Simulation summary

With DFT-PBEsol, we obtain for Hf6ZrTiPd4 [I4mm] an atomic volume of 18.5 Å^3/atom.